AgF$_2$H(11$\bar{2}$0) surface [R$\bar{3}$m, No. 166], 3.7 Å thick film / HSE06@PBE / ionization potential: 8.00 eV
SbSeCl [R-3m], sheet, 2 layers / HSE12+SOC / ionization potential: 6.30 eV
BiGaO$_3$(11$\bar{2}$0) surface [R$\bar{3}$, No. 148], 5.2 Å thick film / r²SCAN+D3(BJ)-ATM / ionization potential: 6.64 eV
PbVAsO6 [P312], (11-20) surface, 7.5 Å film / r2SCAN / ionization potential: 7.12 eV
ZrP$_2$O$_6$F$_2$ [P$\bar{3}$m1, No. 164], sheet, 2-layer-thick film / r²SCAN-L / ionization potential: 7.94 eV
InSbO3 [R-3], sheet, 1 layer / HSE06+D3(BJ) / ionization potential: 6.24 eV
Rb$_2$PbO$_3$(110) surface [Pnma, No. 62], 7.9 Å thick film / PBEsol / ionization potential: 4.32 eV
Sr$_2$GeNAs(010) surface [P2$_1$/m, No. 11], 7.9 Å thick film / mBEEF / ionization potential: 3.11 eV